Calculated properties

r2SCAN+rVV10 predicts that trigonal KCaSbI6 (P312) has an electric field gradient (EFG) Vzz at iodine nuclei of 36.6 ×10²¹ V/m², an asymmetry parameter of the electric field gradient at I of 0.46, a magnitude of CQ(I) of 609 MHz and a maximum iodine nuclear quadrupole resonance (NQR) frequency of 176 MHz.
r2SCAN predicts that orthorhombic CaNpS3 (Pnma) has an electric field gradient (EFG) Vzz at calcium nuclei of 1.96 ×10²¹ V/m², an asymmetry parameter of the electric field gradient at Ca of 0.78, a magnitude of CQ(Ca) of 1.94 MHz and a maximum calcium nuclear quadrupole resonance (NQR) frequency of 0.388 MHz.
r2SCAN gives V2Ni9Si (P4/mmm) an electric field gradient (EFG) Vzz at vanadium nuclei of 1.08 ×10²¹ V/m², an asymmetry parameter of the electric field gradient at V of 0.00, a magnitude of CQ(V) of 1.35 MHz, a maximum vanadium nuclear quadrupole resonance (NQR) frequency of 0.290 MHz, an electric field gradient (EFG) Vzz at silicon nuclei of 0.04 ×10²¹ V/m² and an asymmetry parameter of the electric field gradient at Si of 0.00.
r2SCAN predicts that tetragonal CaLa2MgFe (P4/mmm) has an electric field gradient (EFG) Vzz at iron nuclei of -4.64 ×10²¹ V/m² and an asymmetry parameter of the electric field gradient at Fe of 0.00.